r²SCAN+rVV10 run on amorphous MgSiO3, reaction Si-O + HCl → Si-Cl + H-O of one molecule with one Si-O bond, at one 1.55 Å bond picked for a low transition state, with the attacked Si bonded to 4 O, and the leaving O to 1 Si and 1 Mg at an angle of 151° to the bond, before the molecule comes (remark: a learned potential made the glass) finished: net atomic charge on the attacked Si (Bader) = 3.22 e, net atomic charge of the leaving O from Bader analysis = -1.61 e
r²SCAN+rVV10 run on hydrogenated amorphous silicon carbonitride (a-SiCN:H, 21 at.% H, Si46N32C26H28 cell), reaction Si-N + H2 → Si-H + H-N of one molecule with one Si-N bond, at one 1.94 Å bond picked for a low transition state, with the attacked Si bonded to 2 N and 2 C, and the leaving N to 3 Si at angles of 103° and 144° to the bond, before the molecule comes (remark: the glass is a bond-switching model) finished: net atomic charge on the attacked Si (Bader) = 2.79 e, net atomic charge of the leaving N from Bader analysis = -2.25 e
r²SCAN+rVV10 run on Si40O40N18C10H14 model of amorphous SiOCN with 11 at.% hydrogen, reaction Si-C + HBr → Si-Br + H-C of one molecule with one Si-C bond, at the top of the barrier for cleaving one typical 1.84 Å bond between the attacked Si center with 1 O and 3 C ligands and a leaving C connected to 2 H and 2 Si at 105, 109 and 114 degrees to that bond (remark: the glass is a bond-switching model; the highest of 2 saddles; a higher saddle may lie on the way) finished: net atomic charge on the attacked Si (Bader) = 2.63 e, net atomic charge of the leaving C from Bader analysis = -0.77 e, QTAIM charge of the molecule's Br atom = -0.66 e, QTAIM charge of the transferred H atom = 0.03 e
r²SCAN+rVV10 run on amorphous silicon oxycarbide with 9% C and no H (modelled as Si42C10O64), reaction Si-C + H2S → Si-SH + H-C of one molecule with one Si-C bond, at one 1.93 Å bond picked as typical, with the attacked Si bonded to 2 O and 2 C, and the leaving C to 4 Si at angles of 108°, 111° and 127° to the bond, in the product (remark: the glass is a bond-switching model) finished: net atomic charge on the attacked Si (Bader) = 2.99 e, net atomic charge of the leaving C from Bader analysis = -2.12 e, QTAIM charge of the molecule's S atom = -0.61 e, QTAIM charge of the transferred H atom = 0.05 e
r²SCAN+rVV10 run on hydrogenated amorphous silicon carbide (SiC:H) with 42% H (modelled as Si40C44H60), reaction Si-CH3 + HBr → Si-Br + CH4 of one molecule with one Si-CH3 bond, at one 1.89 Å bond picked for a low product, with the attacked Si bonded to 4 C, and the leaving C to 3 H and 1 Si at angles of 104°, 109° and 122° to the bond, before the molecule comes (remark: the glass is a bond-switching model) finished: net atomic charge on the attacked Si (Bader) = 2.79 e, net atomic charge of the leaving C from Bader analysis = -0.72 e
r²SCAN+rVV10 run on La2Si2O7 in the amorphous state, reaction Si-O + HCl → Si-Cl + H-O of one molecule with one Si-O bond, one 1.6 Å Si–O bond chosen for a low transition state, attacked Si bonded to 4 O, leaving O bonded to 1 Si and 2 La at 95° and 116° to the bond, in the product (remark: a learned potential made the glass; other bonds change too; the molecule falls apart with no barrier; the attacked bond doesn't fully break) finished: net atomic charge on the attacked Si (Bader) = 3.18 e, net atomic charge of the leaving O from Bader analysis = -1.47 e, QTAIM charge of the molecule's Cl atom = -0.74 e, QTAIM charge of the transferred H atom = 0.65 e
r²SCAN+rVV10 run on amorphous Si:H at 10 at.% H concentration (cell composition H12Si108), reaction Si-H + NH3 → Si-NH2 + H2 of one molecule with one Si-H bond, at one 1.5 Å bond picked for a low transition state, with the attacked Si bonded to H at 1.50, Si at 2.35, Si at 2.36 and Si at 2.38 Å, and the leaving H to 1 Si, in the product (remark: a learned potential made the glass) finished: net atomic charge on the attacked Si (Bader) = 1.04 e, QTAIM charge of the molecule's N atom = -1.62 e
r²SCAN+rVV10 run on amorphous SiOₓ with x = 1.5 (modelled as Si44O66), reaction Si-O + HCl → Si-Cl + H-O of one molecule with one Si-O bond, at one 1.66 Å bond picked for a low transition state, with the attacked Si bonded to 3 O and 1 Si, and the leaving O to 2 Si at an angle of 121° to the bond, at the transition state (remark: the glass is a bond-switching model; a higher saddle may lie on the way) finished: net atomic charge on the attacked Si (Bader) = 2.05 e, net atomic charge of the leaving O from Bader analysis = -1.46 e, QTAIM charge of the molecule's Cl atom = -0.75 e, QTAIM charge of the transferred H atom = 0.65 e